Calculated properties

In-Ga-O in the amorphous phase (In:Ga at. ratio 2:1), O atom (bonded to 4 In; 3.04 Å from the defect) at an O vacancy with one H 4.1 Å away (charge -1; as H on metal; the missing O was bonded to 1 In and 2 Ga; the metals nearest to the vacant site are In at 1.6 Å, In at 1.6 Å, In at 2.9 Å, In at 3.2 Å and Ga at 3.5 Å) / r2SCAN meta-GGA (remark: such values missed their lab check; a learned potential made the glass; metals trap two of the electrons, and in HSE06 such forms are almost never as stable as charge +1) / ¹⁷O quadrupole coupling constant (C_Q): 3.03 MHz / EFG tensor asymmetry: 0.64
capacitor at V = 0 (film: wurtzite Al0.67Sc0.33N (0001), both electrodes: TaN (111) with Ta termination), 8 cation planes thick, ordered alloy with zigzag chains of the rarer cation, rock-salt TaN strained to fit the film, abrupt single-domain model, polarized from bottom to top, with one N moved from the film's outermost layer into the electrode at the top interface, one per 55 Å², neutral cell / PBEsol with a finer k-mesh on r2SCAN+rVV10 geometries (remark: not checked against measurements; the electrode is strained by up to 5.4%; an electrode reconstructed; the defect may be spread over several sites) / energy cost of moving the N atom from the film into the electrode: 1.62 eV
dimerized Si(100) (2×1) with a single Cl chemisorbed on every dimer atom, one impact of a neutral 50 eV Kr atom, incident along the normal, on a line that passes 1.91 Å from Si 1.2 Å below the top and 0.14 Å from Si 2.5 Å below the top, slab at 0 K, depths below the host's highest atom, negative above it / r2SCAN molecular dynamics (remark: the slab is thin for this impact; one trajectory, not a mean) / instantaneous penetration depth of the projectile at 1.2 fs: -4.71 angstrom / instantaneous penetration depth of the projectile at 7.3 fs: -4.06 angstrom / instantaneous penetration depth of the projectile at 13.3 fs: -3.41 angstrom / instantaneous penetration depth of the projectile at 19.4 fs: -2.76 angstrom / instantaneous penetration depth of the projectile at 25.6 fs: -2.11 angstrom / instantaneous penetration depth of the projectile at 31.8 fs: -1.46 angstrom
2H-aluminium nitride, W incorporated on the Al sublattice, net spin 1 μB at charge +2 and 2 μB at charge +1 / r2SCAN meta-GGA (remark: such barriers missed their lab check, and real ones can be far lower) / height of the crossing point above the initial-state minimum in the configuration coordinate diagram, electron capture at q = +2: 2.27 eV / Marcus-theory energy barrier to electron capture, initial charge +2: 1.90 eV / Marcus barrier for hole capture in charge state +1: 0.35 eV
α-aluminum(III) oxide, complex of a Cu interstitial defect and Ca incorporated on the Al sublattice, charge -1, spin 1/2, about C3 symmetry, nucleus: Al with 3 O at 1.78 Å and 1 Cu at 2.14 Å, with the most spin / HSE06 hybrid DFT (remark: this charge is never the stable one) / ²⁷Al quadrupolar coupling constant: -13.8 MHz / asymmetry parameter of the electric-field-gradient (EFG) tensor: 0.00 / Voronoi spin population of the atom: 0.297 electrons / atomic s spin population ρs (PAW sphere): 0.125 electrons / p-projected spin magnetization within the atom's PAW sphere: 0.092 electrons / d-orbital spin population in the atom's PAW sphere: 0.008 electrons
Si–H hydrolysis step for Si(SiH3)2F-H in water, facilitated by H3PO4 (silicon cluster model), 3 further explicit waters, etchant at 1 mol/L, associative path / ωB97M-V/C-PCM//B3LYP-D4 (remark: this method missed its lab check; in ωB97M-V/SMD it lies below a neighboring minimum, so is no barrier from that side) / Gibbs free energy change from the isolated reactants to the second transition state (hydrogen transfer) at 25 °C: 59.5 kJ mol⁻¹
SiH3 on Mo3Si(110) with Si termination and an Mo precoverage of 17.7 per nm², 1.35 nm² cell / optB88-vdW//rev-vdW-DF2 (remark: the same calculation in rev-vdW-DF2 missed its lab check on clean surfaces; an adsorbed state may be short-lived) / energy of formation from SiH4(g) and H2(g): -1.19 eV / weakening of adsorption relative to the clean surface (positive if weaker): -0.20 eV
NiAl (nickel monoaluminide) (Pm-3m, #221), Y incorporated on the Ni sublattice / RPBE on r2SCAN geometries (remark: not checked against measurements; may not be converged with the cell's size) / defect formation energy of dissolved Y, chemical potentials fixed by bulk Y and bulk Ni: 3.52 eV
monoclinic HfO2 (P21/c), Mg on Hf's site next to Ta on Hf's site, in its lowest form at each charge / HSE06 hybrid DFT (remark: not checked against measurements) / change in charged-state formation energy at EF = VBM, q = -1, hydrostatic ΔV/V = -1.5%: -61 meV / change in charged-state formation energy at EF = VBM, q = -1, hydrostatic ΔV/V = +1.5%: 71 meV / formation enthalpy change of the defect in charge state -1 with -2% equibiaxial strain in the (001) plane, Fermi energy at the valence-band edge: -105 meV / formation enthalpy change of the defect in charge state -1 with +2% equibiaxial strain in the (001) plane, Fermi energy at the valence-band edge: 78 meV / change in defect formation energy at -1% strain under uniaxial stress along [100], charge state -1, Fermi level at the VBM: 20 meV / change in defect formation energy at +1% strain under uniaxial stress along [100], charge state -1, Fermi level at the VBM: -18 meV
amorphous Ga-Zn oxide (Ga:Zn = 1:1), Zn atom (bonded to 4 O; 2.96 Å from the defect) at an O vacancy (charge +2; the missing O was bonded to 2 Ga and 1 Zn; nearest metals Ga at 1.6 Å, Ga at 2.0 Å, Zn at 2.0 Å, Zn at 3.0 Å and Zn at 3.4 Å) / r2SCAN meta-GGA (remark: not checked against measurements; a learned potential made the glass; includes a lasting rearrangement of the glass; without the cell's charged background, about 0.2 eV higher per unit of positive charge; with the core hole its sign may differ) / initial-state Zn 1s core-level shift (CLS) from the mean Zn binding energy in the defect-free film: -0.28 eV / initial-state ΔBE(Zn 1s) vs. the same atom without the defect: -0.30 eV
F-exchanged Ge(100)-(2×1):H (one H per dimer atom) with 1.6 H per nm² converted to F, 1.28 nm² cell / r2SCAN+rVV10 (remark: this method missed its lab check on level shifts) / valence band maximum of the slab's upper half relative to vacuum: -5.50 eV / LUMO energy of the top half of the slab with respect to the vacuum level: -4.11 eV
rutile SnO2 (P42/mnm), F on O's site next to In on Sn's site, charge +1, spin 1/2, about Cs symmetry, nucleus: In with 5 O at 2.06 to 2.29 Å and 1 F at 2.32 Å, part of the defect, 2.29 Å from the atom with the most spin / r2SCAN on HSE06 geometries / indium-115 quadrupole coupling constant eQV_zz/h: 244 MHz / Voronoi spin population of the atom: -0.005 electrons
cubic zinc-blende GaN with 4.17% of the cations substituted by Mg and 4.17% by Sn, stress-free, one quasi-random Ga44Mg2Sn2N48 cell / DFT-LDA (remark: not checked against measurements) / a-axis length: 4.483 angstrom
amorphous In-Zn oxide (In:Zn = 5:1), In atom (bonded to 4 O; 3.60 Å from the defect) at an O vacancy holding two H (charge +2; as one H on metal and a hydroxyl; the missing O was bonded to 3 In; nearest metals In at 2.0 Å, In at 2.1 Å, In at 2.3 Å, Zn at 3.4 Å and In at 3.6 Å) / HSE06 on r2SCAN geometries (remark: such values missed their lab check, which had only other elements; a learned potential made the glass) / ¹¹⁵In nuclear quadrupole coupling constant (C_Q): 263 MHz
aqueous cleavage of the In-N bond of InCl2(H2O)-NHIn(OH)2(H2O) (a cluster model of InN) by H2O2 (keeping its O-O bond), 3 further explicit waters, etchant at 1 mol/L, a path on which the metal first binds the new group / ωB97M-V/SMD//B3LYP-D4 (remark: this method missed its lab check; includes the metal's uptake of water; the metal may hold too few waters; forms with a further bridge, which can be much lower, were left out) / electronic energy ΔE of the prereaction complex referenced to the free reactants: -100.6 kJ mol⁻¹ / electronic energy of the first transition state (In–O bond formation with hydrogen transfer) with respect to the isolated reactants: -76.9 kJ mol⁻¹ / electronic energy ΔE of the intact-bond intermediate with a new non-aqua ligand on the metal, measured from the isolated reactants: -95.6 kJ mol⁻¹ / electronic energy of transition state 2, where the indium–nitrogen bond breaks and 2 hydrogen transfers occur, relative to infinitely separated reactants: -29.5 kJ mol⁻¹ / electronic energy of the post-reaction complex with respect to the separated reactants: -117.2 kJ mol⁻¹
α-Fe2O3 (01-12), clean surface, reaction Fe(HCOO)2* + HCOOH(g) → Fe(HCOO)3* + H* (on O) at a top Fe atom (originally bonded to 5 O), 1.35 nm² cell / HSE06-D3(BJ)//r2SCAN+rVV10 (remark: not checked against measurements; a state may be metastable; the last uptake includes an O atom's return to its site) / reaction energy of ligand uptake: -1.41 eV
amorphous In-Zn oxide (In:Zn = 1:5), O atom (bonded to 1 In and 3 Zn at 1.97 to 2.13 Å) (the lower in coupling of 2 such), defect-free, quenched sample 6 / HSE06 on r2SCAN geometries (remark: such values missed their lab check; a learned potential made the glass) / ¹⁷O quadrupole coupling constant (C_Q): 2.22 MHz
exchange reaction Hf(CH3O)4(g) + GeH4(g) → HfH(CH3O)3(g) + GeH3OCH3(g) / PW6B95-D3(BJ)//ωB97X-D3(BJ) (remark: not checked against measurements) / enthalpy change of the reaction at 298 K: 141.5 kJ mol⁻¹
Ga-Zn-O in the amorphous phase (Ga:Zn at. ratio 1:2), O atom (of a hydroxyl; neighbours Zn at 2.00 Å (which has 5 O), Zn at 2.03 Å (4 O); H at 0.974 Å; 0.97 Å from the defect) at interstitial H (charge -1; as a hydroxyl; nearest metals Zn at 2.4 Å, Zn at 2.4 Å, Zn at 2.7 Å, Zn at 2.9 Å and Ga at 3.3 Å) / r2SCAN ΔSCF (remark: a learned potential made the glass; metals trap two of the electrons, and in HSE06 such forms are almost never as stable as charge +1; includes a lasting rearrangement of the glass; without the cell's charged background, about 0.2 eV higher per unit of positive charge) / O 1s core-level binding energy shift relative to the O average in the defect-free film: 0.25 eV
Mg3CdTe4 (P-43m), interstitial As, an ordered alloy / HSE06 hybrid DFT (remark: a lower state may be missing; a further charge may be stable; this method missed its lab check) / lowest stable charge state: -1 e
Al(acac)(CH3)2 → Al(acac)(CH3) + CH3, all adsorbed on Mo(111), acac: acetylacetonate / rev-vdW-DF2 / abs(ν_imag) at the TS, rigid slab: 135 1/cm / Bader charge on the adsorbate in the transition state (net): -1.33 e / zero-point vibrational energy correction to the forward reaction barrier: -0.06 eV
SiO2 (silicon(IV) oxide), knocked-on silicon atom, α-quartz structure, bonded to 4 O, 180-atom cell at 0 K, kicked along [0.27 -1 0.73 -0.64], 49° from pointing at a bonded neighbour, on a line that passes 1.2 Å from the O atom 3.3 Å ahead, one trajectory after a recoil of 35.7 eV / r2SCAN molecular dynamics / time to peak potential energy: 56.2 fs / PKA displacement magnitude Δr at maximum E_pot: 3.71 angstrom / O–O distance of closest approach in the simulation cell: 2.17 angstrom / minimum O–Si distance reached in the cell: 1.34 angstrom / Si–Si distance of closest approach in the simulation cell: 2.17 angstrom
zinc-blende BP (F-43m), H on P's site, charge -1, 1 unpaired electron, H relaxed off the site, no free-carrier scattering / HSE06 (partly with r2SCAN force constants) + T-matrix and Boltzmann transport (remark: the same calculation in r2SCAN missed its lab check on dopants that give free carriers; leaves out scattering by the defect's spin or reorientation; rough, as it's largely extrapolated to long waves; from a small supercell, whose images affect the defect strongly) / phonon thermal conductivity at 300 K and a defect density of 1 × 10²¹ cm⁻³: 53.0 W/(m·K)
dissociation of adsorbed HCOOH into adsorbed HCOO and H on F-precovered Rh(111) (9.9 F atoms per nm²), 1.01 nm² cell / harmonic transition-state theory on optB88-vdW//rev-vdW-DF2 (remark: the same calculation in rev-vdW-DF2 missed its lab check on clean surfaces' barriers; the barrier may be too high, as the path starts above the reactants' lowest state) / lg(k_fwd/s⁻¹) at 200 °C: -2.6 / lg(k_fwd/s⁻¹) at 300 °C: 0.1 / lg(k_fwd/s⁻¹) at 400 °C: 2.0 / log10 of the reverse rate coefficient in s⁻¹ per surface site at 300 °C, for unit coverages of the reacting species: 4.4
ZrO2:Gd,F (antipolar Pbca, Gd = 12.5% of cations, F = 6.25% of anions), stress-free, one quasi-random Zr28Gd4O60F4 cell / r2SCAN meta-GGA (remark: not checked against measurements) / shortest lattice parameter of the pseudocubic cell: 5.108 angstrom / intermediate pseudocubic lattice constant: 5.164 angstrom / long-axis lattice parameter of the pseudocubic cell: 5.305 angstrom
exchange reaction TaBr5(g) + BCl3(g) → TaBr4Cl(g) + BBrCl2(g) / PBE0-D3(BJ)//ωB97X-D3(BJ) (remark: not checked against measurements) / ΔHTS (298 K, singlet, step 2 of 2, vs. separated reactants): 6.6 kJ mol⁻¹
amorphous In-Ga oxide (In:Ga = 1:5), O atom (bonded to 3 Ga; 3.16 Å from the defect) at an O vacancy holding two H (charge +2; as one H on metal and a hydroxyl; the missing O was bonded to 3 Ga; nearest metals Ga at 1.9 Å, Ga at 2.2 Å, Ga at 2.3 Å, In at 3.5 Å and Ga at 3.7 Å) / r2SCAN meta-GGA (remark: such values missed their lab check; a learned potential made the glass) / ¹⁷O quadrupole coupling constant (C_Q): 5.57 MHz / EFG tensor asymmetry: 0.71
gas-phase oxidative addition Rh(MeCp) + SiHCl3 → RhH(SiCl3)(MeCp) / ωB97X-D3(BJ) / Hirshfeld partial charge on the Rh atom of the first reactant: 0.23 e / reacting Si-H bond distance in reactant 2: 1.47 angstrom / Mayer bond order of the reacting Si-H bond in the second reactant: 0.94 / Hirshfeld charge at the Si center of the second reactant: 0.35 e
aqueous conversion of [Bi(CH3N5)(OH)2(H2O)3]⁺ (octahedral, singlet, ligand bound by 1 ring N, protonated at ring N) to [Bi(CH3N5)(OH)2(H2O)]⁺ (seesaw, singlet, ligand bound by 1 ring N, protonated at ring N), balanced by liquid water; ligand, in any protonation state: 5-aminotetrazolate / ωB97M-V/SMD//B3LYP-D4 with 12 explicit outer waters and a learned potential's vibrations (remark: not checked against measurements; unsure by about 10 kJ/mol) / ΔG⦵ at 25 °C: 10.0 kJ mol⁻¹
ordered Hf0.5Zr0.5O2 (Pc, #7), complex of N incorporated on the O sublattice and Ga incorporated on the Hf sublattice, polar orthorhombic phase, Hf and Zr in alternate (001) planes, charge +1, spin 1/2, on the O site with 2 Hf and 1 Zr at a mean 2.11 Å, about C1 symmetry, nucleus: Zr with 7 O at 2.04 to 2.31 Å, 3.08 Å from the atom with the most spin / HSE06 hybrid DFT (remark: the isotropic part is numerically unsure by about 3 MHz; the isotropic part lacks core polarization) / smallest-magnitude principal value of the ⁹¹Zr hyperfine tensor: -15.7 MHz / A(⁹¹Zr) principal value (middle in magnitude): -15.9 MHz / A(⁹¹Zr) principal value (largest in magnitude): -24.0 MHz
hydroxylated anatase TiO2(001) at a terminal OH coverage of 4.7 nm⁻², C atom (bonded to 3 H and Al; one of 3 alike) of intact adsorbed AlMe3, coverage 0.78 per nm² / r2SCAN ΔSCF on r2SCAN+rVV10 geometries (remark: not checked against measurements; the real surface's full reconstruction is left out; at best metastable, as a reacted form is lower) / ΔBE(C 1s) vs. C bonded to 3 H and Al in AlMe3(g): -1.41 eV / C 1s BE shift (initial-state only, vs. C bound to 3 H and Al in Me3Al gas): -0.22 eV / screening (final-state) component of the C 1s XPS shift relative to C bonded to 3 H and Al in free Al(CH3)3 molecules: -1.19 eV
added Zn atom in a-Pd80Si20, relaxed from the largest voids, mean over sites / PBEsol on r2SCAN geometries (remark: the same calculation in r2SCAN missed its lab check; a learned potential made the glass; single hops understate the barrier to diffusion) / lowest single-hop migration barrier: 0.78 eV